Calculated properties

Calculations on CoPt in Pm-3m, No. 221 with EAM (force field) (remark: doubtful: the cell is unstable against strain in DFT) yield a bulk modulus of 233 GPa.
With optB88-vdW, we obtain for LuScSi2O7 in C2 (+1.2% biaxial strain in the (100) plane) a CBM effective mass of 2.27 mₑ.
Calculations on tetragonal ZrO2 (-1% [100] uniaxial strain) with PET-OMAD-S (machine-learned potential) yield a strain energy of 0.872 meV/atom and a longitudinal stress in uniaxial tension (+) or compression (−) of -2.493 GPa.
Calculations on Fe4O3F5 in Cmcm, No. 63 with HSE06 (remark: not the ground state) yield a net spin moment of 1.43 μ_B/atom.